formula, symmetry, theory, E_form [eV/atom]
Al₅NP₃Sb, Cm, r²SCAN, -0.62
BaAl₂C₂, P3̄m1, r²SCAN, -0.14
Ag₇Al, Fm3̄m, vdW-DF3-opt1, -0.04
As₂O₂Se, I4/mmm, LDA, -0.74